First-principles data

Q: What does r2SCAN+rVV10//rev-vdW-DF2 give for the reaction CHC* + O* → C2* + OH* on the Ru(0001) surface (remark: not checked against measurements)?
A: The reaction energy at infinite separation of the adsorbed species is 1.23 eV.

Task: estimate the HSE06-D3(BJ)//r2SCAN+rVV10 result for the etch step *Ti + *OH + HBr(g) → *Ti-Br + H2O(g) (HBr turning OH into H2O, with its Br going to Ti; once the site has reacted with 1 HBr) on bare tetragonal SrTiO3(001), TiO2-ended (1.21 nm² cell) (remark: not checked against measurements; a barrierless path may exist; the reference surface relaxed to a lower form).
Answer: Ea from the adsorbed state 0.26 eV, transition-state energy relative to the separated reactants -0.56 eV, reverse reaction barrier with the products still adsorbed 0.70 eV and overall barrier height with desorption, max(Ej − Ei) for state j after state i 0.78 eV

Task: estimate the hybrid DFT (HSE06) result for Fe on Si's site in Si2N2O (Cmc21) (charge -1, spin 5/2, about C1 symmetry, nucleus: Si with 1 O at 1.63 Å and 3 N at 1.67 to 1.74 Å, 2.99 Å from the atom with the most spin) (remark: the isotropic part lacks core polarization).
Answer: ²⁹Si isotropic hyperfine coupling constant -2.60 MHz and ²⁹Si anisotropic hyperfine parameter b (with A∥ = a + 2b) -0.53 MHz

Task: estimate the DFT (r2SCAN) result for a Ga atom (bonded to 5 O; 3.16 Å from the defect) at an O vacancy holding one H (charge -1; as H on metal; the missing O was bonded to 2 Ga and 2 Zn; nearest metals Zn at 1.3 Å, Zn at 1.6 Å, Ga at 2.3 Å, In at 2.8 Å and Ga at 3.2 Å) in amorphous InGaZnO4 (cooled at 3 K/ps) (remark: not checked against measurements; a learned potential made the glass; it may ionize in a larger cell; metals trap two of the electrons, and in HSE06 such forms are almost never as stable as charge +1; without the cell's charged background, about 0.2 eV higher per unit of positive charge; with the core hole its sign may differ).
Answer: Ga 1s binding energy shift in the initial-state approximation, relative to the Ga mean in the pristine film -0.24 eV and initial-state chemical shift of the Ga 1s XPS binding energy from the same atom's defect-free value -0.16 eV